Calculations on a copper interstitial defect (Cu_i) in alpha-alumina (charge +2, spin 1/2, about Ci symmetry, nucleus: Al with 6 O at 1.81 to 2.07 Å, 2.83 Å from the atom with the most spin, mean of 2 alike) with DD-PBE0 on HSE06 geometries yield a ²⁷Al quadrupolar coupling constant of -2.53 MHz and a local spin population from Voronoi analysis of -0.001 electrons.

Calculations on the vacancy–hydrogen complex (V_Al–H_i) in AlN (aluminum nitride) (charge -1, spin 1/2, about Cs symmetry, nucleus: Al with 4 N at 1.89 to 1.91 Å, 2.8 Å from the atom with the most spin) with DD-PBE0 on HSE06 geometries yield a ²⁷Al quadrupolar coupling constant of 2.36 MHz and a local spin population from Voronoi analysis of -0.002 electrons.